Computed values

Formula	Symmetry	System	Functional	Remark	Result
α-Al2O3	R-3c	Hf on Al's site next to Mg on Al's site, charge -1, spin 1/2, about C3 symmetry, nucleus: O with 3 Al at 1.83 to 1.96 Å and 1 Hf at 2.05 Å, 2.05 Å from the atom with the most spin, mean of 3 alike	HSE	-	isotropic hyperfine interaction with the oxygen-17 nucleus 1.48 MHz; ¹⁷O dipolar hyperfine coupling T (A∥ = a$_{iso}$ + 2T) -3.27 MHz; nuclear quadrupole coupling constant of ¹⁷O 2.64 MHz; asymmetry parameter η 0.87; Voronoi spin population of the atom 0.046 electrons; N$_p$↑ − N$_p$↓ in the atom's PAW sphere 0.007 electrons
the aqueous cleavage of the Ge-O bond of Ge(OGeH3)2(OH)-OGeH3 (a cluster model of GeO2) by H2O2 (keeping its O-O bond)	-	3 further explicit waters, etchant at 1 mol/L, associative path	PBE0-D3(BJ)/SMD//B3LYP-D4	this method missed its lab check	Gibbs free energy barrier at 25 °C (largest rise from the reactants or any preceding minimum) 63.6 kJ/mol; log10(k$_{Eyring}$/s⁻¹) per bond at 25 °C with 1 mol/L etchant 1.6
(110) ZnF$_2$ with one additional ZnF$_2$ unit	-	reaction Zn* + 2 F* + CH3OH(g) → ZnF(OCH3)(g) + HF(g) at the added Zn atom (originally bonded to 5 F), 1.65 nm² slab cell	HSE06-D3(BJ)//r2SCAN+rVV10	r2SCAN+rVV10 missed its lab check on which materials etch	overall reaction energy, normalized per atom removed 2.52 eV
Au (gold)	Fm-3m	(110) slab, 16.0 Å slab model cleaved across an interlayer gap of 1.46 Å, relaxed with (1×1) periodicity, Au atom nearest the vacuum	r²SCAN	-	outward displacement from the ideal bulk position -0.12 angstrom; lateral atomic relaxation from the bulk-truncated position 0.00 angstrom; Bader effective charge Q -0.03 e; minimum Au-Au distance 2.822 angstrom
MoC (molybdenum monocarbide)	P-6m2	Be dissolved, chemical potentials bounded by the elemental phases or spontaneous vacancy formation, competing compounds not considered	optB86b-vdW on r2SCAN geometries	the same calculation in r2SCAN missed its lab check	Mo-rich equilibrium activation enthalpy of diffusion via V_Mo, with its most stable site as the zero of energy 11.92 eV; Mo-rich equilibrium activation enthalpy of diffusion via V_C, with its most stable site as the zero of energy 5.81 eV; C-rich equilibrium activation enthalpy of diffusion via V_Mo, with its most stable site as the zero of energy 11.02 eV; C-rich equilibrium activation enthalpy of diffusion via V_C, with its most stable site as the zero of energy 6.71 eV
amorphous In-Ga-Zn oxide (In:Ga:Zn = 2:1:3)	-	O atom (bonded to 2 Ga and 1 Zn at 1.84 to 1.97 Å), defect-free, quenched sample 4	r2SCAN with semicore states	such values missed their lab check; a learned potential made the glass	¹⁷O QCC (C_Q) 4.74 MHz
2×1-reconstructed Si(001), otherwise H-terminated	-	reaction H2S(g) → SH* + H* (dissociative adsorption) at neighbouring atoms of two dimers in one row (bare Si and bare Si), in-plane supercell area 2.36 nm²	r2SCAN+rVV10	not checked against measurements	reactant adsorption energy (negative if bound) -0.20 eV; energy of reaction, from isolated reactants to product -2.85 eV
an extra Li atom in amorphous GeSe	-	charge +1, mean over cells	r2SCAN+rVV10 on r2SCAN geometries	not checked against measurements; a learned potential made the glass	migration barrier over 10 Å from the lowest-energy site 0.55 eV
hydroxylated α-cristobalite SiO$_2$(101) (single silanols, 4.9 OH/nm²)	-	gain peak (mostly the symmetric C-H stretch of CH3 bonded to O) in the infrared difference spectrum (after less before, reacting groups only, field normal to the surface, 20 cm-1 line width) of the step O-Hf(OMe)3* + H2O → O-Hf(OH)(OMe)2* + MeOH (earlier: Hf(OMe)4 monomer binds at O-H and loses OMe as MeOH), 1.6 nm² per periodic cell	r2SCAN+rVV10	not checked against measurements; the product may have lower forms	per-cell gain in infrared absorption intensity, given as that of one equally tall line 4.1 km/mol
amorphous Ga-Zn oxide (Ga:Zn = 5:1)	-	O atom (bonded to 3 Ga; to 3 Ga and 1 Zn without the defect; 3.06 Å from the defect) at an O vacancy (charge 0; the missing O was bonded to 2 Ga and 1 Zn; nearest metals Ga at 1.3 Å, Zn at 1.8 Å, Ga at 2.4 Å, Ga at 2.9 Å and Zn at 3.5 Å)	HSE06 on r2SCAN geometries	such values missed their lab check; a learned potential made the glass	¹⁷O QCC (C_Q) 3.93 MHz
(0001) surface of LaF$_3$	-	ligand transfer F* + AlCl(CH3)2 → Cl* + AlF(CH3)2, which hands Cl to a top La atom (originally bonded to 9 F; already with 2 Cl in place of as many F), 1.33 nm² slab cell	rev-vdW-DF2//r2SCAN+rVV10	not checked against measurements	reactant adsorption energy before reaction (negative means binding) -1.58 eV; energy of the separated products relative to the separated reactants -0.31 eV; reaction energy before product desorption, relative to the separated reactants -1.97 eV; product desorption energy 1.66 eV
low-density a-InGaZnO$_4$ model with ρ = 4.75 g·cm⁻³	-	O atom (bonded to 1 In, 1 Ga and 1 Zn; to 2 In, 1 Ga and 1 Zn without the defect; 2.19 Å from the defect) at an O vacancy (charge +2; the missing O was bonded to 1 In, 1 Ga and 2 Zn; nearest metals Zn at 1.9 Å, Ga at 2.2 Å, In at 2.6 Å, Zn at 2.7 Å and Zn at 3.0 Å)	r²SCAN	such values missed their lab check; a learned potential made the glass; includes a lasting rearrangement of the glass	¹⁷O QCC (C_Q) 6.22 MHz; electric field gradient asymmetry parameter 0.14
clean (110) surface of molybdenum	-	band of the skeletal bend at N bonded to two C and two Mo (mixed with the skeletal bend at Mo bonded to 10 Mo and N; one mode per cell) at the reacting site after the step SiH3(NiPr2) → SiH3* + NiPr2*, 1.1 nm² per periodic cell	GGA-PBEsol	not checked against measurements; the product may have lower forms	integrated IR absorption intensity per cell, polarised along the surface normal 0.0 km/mol
the reaction SiHCl2* → SiHCl* + Cl* on Si/Ti-terminated Ti5Si3(0001)	-	-	harmonic transition-state theory on r2SCAN+rVV10//rev-vdW-DF2	the same calculation in rev-vdW-DF2 missed its lab check on barriers; run without spin, with rev-vdW-DF2's change with spin added; the program warned about an electronic state; no saddle was found on the path	log10 of the forward rate constant in s⁻¹ at 200 °C 8.7; log10 of the forward rate constant in s⁻¹ at 300 °C 9.7; log10 of the forward rate constant in s⁻¹ at 400 °C 10.5; base-10 logarithm of the per-site reverse rate constant in s⁻¹ at 300 °C and unit coverages -1.5
polar orthorhombic Hf$_{0.5}$Zr$_{0.5}$O$_2$ (space group Pca2₁)	-	(101) epitaxial film, -2% biaxial strain, alloy modeled by one Hf$_{16}$Zr$_{16}$O$_{64}$ SQS	r2SCAN+rVV10	-	⟨δ$_{polar}$⟩ of the anions from fluorite sites 0.302 angstrom
(0001)-oriented β-Si$_3$N$_4$ with 6.0 NH$_2$ and 6.0 NH surface species per nm²	-	band of the bend of NH bonded to two Si (the highest in wavenumber of 3 such; one mode per cell) at the reacting site before the step N-HfCl3* + NH3 → N-HfCl2(NH2)* + HCl (earlier: HfCl4 binds at N-H and loses Cl as HCl), 1.5 nm² per periodic cell	GGA-PBEsol	not checked against measurements	integrated IR absorption intensity per cell, polarised along the surface normal 6.7 km/mol
amorphous In-Ga-Zn oxide (In:Ga:Zn = 1:1:4)	-	O atom (of a hydroxyl; neighbours Ga at 1.87 Å (which has 4 O), Ga at 1.94 Å (5 O); H at 0.990 Å; 0.99 Å from the defect) at interstitial H (charge +1; as a hydroxyl; nearest metals Zn at 2.3 Å, Ga at 2.4 Å, Zn at 2.5 Å, Ga at 2.6 Å and Zn at 3.1 Å), 1 eV broadening, energy scale calibrated to ZnO's measured peak	LAK with a full core hole on r2SCAN geometries	such values missed their lab check; a learned potential made the glass; includes a lasting rearrangement of the glass	E$_{onset}$ (O K-edge, σ = 0.25 Mb) 534.22 eV; center of mass of the O K-edge XAS spectrum between 528 and 548 eV 539.92 eV; energy position of peak 1 of 2 in the O K-edge X-ray absorption near-edge structure 536.9 eV; photon energy of O K-edge absorption peak 2 of 2 539.5 eV
ScAl	Pm-3m	free-standing 1.86 nm thick (100) film, 11 atomic layers, both faces Al-terminated	PBEsol on rescaled r2SCAN geometries	not checked against measurements	energy ΔE above the bulk crystal at T = 0 K with Al metal as the reservoir for atoms in excess of stoichiometry 0.161 eV atom⁻¹; excess energy normalised by nominal surface area (T = 0 K, extra atoms referred to aluminum metal) 1.27 J/m²
short-circuited Pt(111)/wurtzite Al$_{0.67}$Sc$_{0.33}$N(0001)/Pt(111) capacitor	-	8 cation monolayers, zigzag cation ordering, fcc Pt electrodes strained to the film's in-plane lattice, abrupt single-domain, every outermost cation at the top interface swapped for Hf, P pointing from the top interface toward the bottom one	LDA on r2SCAN+rVV10 geometries	not checked against measurements	ΔΦ$_{Bn}$ (top interface, vs. stoichiometric interface) 0.56 eV
5-cation-layer unsupported (011) slab of polar Pmn2_1 HfO$_2$	-	indexed to 3.4 Å × 5.1 Å × 3.8 Å, 1 HF on each surface per 43 Å² of cell area, surfaces labelled according to the as-cut polarization	PBEsol on r2SCAN+rVV10 geometries	not checked against measurements	relative energy of the parent bulk polymorph, referenced to bulk monoclinic P21/c 115.1 meV per cation
bare (11-20) face of 4H-SiC	-	C atom (in CH3; bonded to 3 H, and to Si of the surface) of reacted InMe3 (split into CH3In (on C and Si), CH3 (on Si) and CH3 (on C)), θ = 0.93 nm⁻²	HSE06 ΔSCF on r2SCAN+rVV10 geometries	its lab check passed, but had no case like this; other products may be lower	BE(C 1s) relative to E$_{vac}$ of the surface prior to adsorption (single-line experimental calibration) 288.70 eV; binding energy offset of the carbon 1s photoemission peak from the substrate's own peak 0.80 eV
bixbyite In2O3	Ia-3	Cd on In's site, charge 0, spin 1/2, on the In site with 6 O at a mean 2.19 Å, about C2 symmetry, nucleus: In with 6 O at 2.14 to 2.23 Å, 4.33 Å from the atom with the most spin, mean of 2 alike	r2SCAN on HSE06 geometries	-	Voronoi spin population of the atom -0.002 electrons
monoclinic (P21/c) ZrO2 with Sc on 12.5% of the cation sites and Mo on 6.25% of the cation sites	-	stress-free, one quasi-random Zr26Sc4Mo2O64 cell	GGA-PBEsol	not checked against measurements	shortest pseudocubic lattice parameter 5.103 angstrom; intermediate axis length of the pseudocubic unit cell 5.192 angstrom; longest pseudocubic lattice parameter 5.268 angstrom
non-crystalline In–Ga–Zn oxide with [In]:[Ga]:[Zn] = 1:4:1	-	nearest metal to an H on metal at an O vacancy holding two H (charge +2)	r2SCAN ΔSCF	not checked against measurements; a learned potential made the glass; without the cell's charged background, about 0.2 eV higher per unit of positive charge; some sites include a lasting rearrangement of the glass	average Ga 2p binding energy shift for 7 sites occupied by Ga, with respect to the Ga average in the defect-free film 0.10 eV; Ga 2p CLS (min. of 7 Ga sites, site BE minus average Ga BE in the defect-free film) -0.31 eV; XPS binding-energy shift of Ga 2p from the gallium average in the defect-free film (highest value among 7 sites where the probed atom is Ga) 0.46 eV
dissociation of adsorbed (CH$_3$)$_3$CNH$_2$ into adsorbed CH$_3$C(CH$_2$)(CH$_3$)NH$_2$ and H on CH$_2$CHCH$_2$-precovered Rh(111) (3.0 CH$_2$CHCH$_2$ per nm²)	-	slab cell with a surface area of 1.01 nm²	r2SCAN+rVV10//rev-vdW-DF2	the same calculation in rev-vdW-DF2 missed its lab check on clean surfaces' barriers; the layer rearranges into a higher form than its reference, and a lower one may exist; the slab's lower magnetic state isn't used	activation barrier relative to the adsorbed reactant 0.87 eV
β-gallia	C2/m	complex formed by a Fe atom occupying a Ga lattice site and a S atom occupying an O lattice site (Fe$_{Ga}$–S$_{O}$), charge 0, spin 5/2, on the O site with 3 Ga at a mean 1.91 Å and the Ga site with 6 O at a mean 2.00 Å, about C1 symmetry, nucleus: O with 2 Ga at 1.83 to 1.93 Å and 1 Fe at 1.97 Å, 1.97 Å from the atom with the most spin	PBEsol on HSE06 geometries	-	isotropic hyperfine interaction with the oxygen-17 nucleus -15.5 MHz; ¹⁷O dipolar hyperfine coupling T (A∥ = a$_{iso}$ + 2T) -2.28 MHz; nuclear quadrupole coupling constant of ¹⁷O 4.03 MHz; Voronoi spin population of the atom 0.173 electrons
heavily tantalum-doped β-Ga$_2$O$_3$ (C2/m) with dopants occupying 8.33% of the gallium sites (3.2×10²¹ atoms/cm³)	-	periodic neutral impurity centers of C$_{1h}$ symmetry, 6 O in the first coordination shell, pristine r2SCAN lattice vectors, non-SOC calculation	TASK on r2SCAN geometries	not checked against measurements; dopant states pin the Fermi level, so the carrier count is an estimate	lowest maj.-spin Ta d-level centroid in the CB, E − E$_{VBM}$ 4.41 eV; bottom of the lowest-lying majority-spin tantalum d band in the conduction band above the valence-band edge 4.14 eV; upper edge of the lowest majority-spin Ta d band in the conduction band, above the VBM 4.63 eV; occupancy of the lowest majority-spin Ta d level in the conduction band 100 %; tantalum share of the lowest majority-spin Ta d band in the conduction band 77 %
a bilayer of WSSe (Se-W-S from the bottom) on WSSe (S-W-Se from the bottom) sliding from AbA BcB to AbA CaC stacking	-	under a vertical pressure of 2 GPa, sites lettered from the bottom, anions in capitals	optB86b-vdW	not checked against measurements	a (constrained to the monolayer lattice constant a$_{ML}$) 3.232 angstrom; change in the electrostatic potential rise from the vacuum below to the vacuum above 118.9 mV; 2D ferroelectric polarization (half the magnitude of the out-of-plane dipole change per area on switching) 0.526 pC/m; 2D elastic stiffness c$_{11}$ (single layer) 138.3 N/m; 2D elastic stiffness c$_{12}$ (single layer) 26.7 N/m
the reaction Co(CO)3(NO)* → Co(CO)3* + NO* on Co/Si-terminated CoSi(100) precovered with 4.3 I per nm²	-	1.17 nm² cell	rev-vdW-DF2	this method missed its lab check on clean surfaces' barriers; the surface itself rearranges; an adsorbed state may be short-lived	activation barrier relative to the adsorbed reactant 0.54 eV
clean anatase TiO$_2$(101)	-	Si atom (bonded to 3 C and Cl) of intact adsorbed SiMe3Cl, θ = 0.86 nm⁻²	HSE06 ΔSCF on r2SCAN+rVV10 geometries	not checked against measurements; at best metastable, as a reacted form is lower	Si 2p3/2 binding energy shift relative to Si bonded to 3 C and one Cl in gas-phase SiMe3Cl -0.07 eV
α-quartz germanium oxide	P3$_1$21	complex formed by an Y atom occupying a Ge lattice site and the H interstitial (Y$_{Ge}$–H$_{i}$), lowest-energy configuration for each charge state	HSE	not checked against measurements	V$_{rel}$ (q = 0) 24.5 Å³; formation energy sensitivity to equibiaxial tensile strain in the (001) plane for the defect with charge 0, ∂E$_{form}$/∂ε -87 meV/%; rate of change of the formation energy with uniaxial-stress tensile strain along [100], q = 0, lowest value over orientations -73 meV/%; rate of change of the formation energy with uniaxial-stress tensile strain along [100], q = 0, highest value over orientations 26 meV/%
ordered Hf$_{0.5}$Zr$_{0.5}$O$_2$	Pc	complex formed by an Al atom occupying a Zr lattice site and a F atom occupying an O lattice site (Al$_{Zr}$–F$_{O}$), polar orthorhombic phase, Hf and Zr in alternate (001) planes, charge -1, spin 1/2, on the O site with 1 Hf and 2 Zr at a mean 2.11 Å, about C1 symmetry, nucleus: Al with 5 O at 1.90 to 1.98 Å and 1 F at 1.93 Å, part of the defect, 3.95 Å from the atom with the most spin	HSE	-	e²qQ/h of ²⁷Al 4.40 MHz; asymmetry parameter η 0.62; Voronoi spin population of the atom 0.000 electrons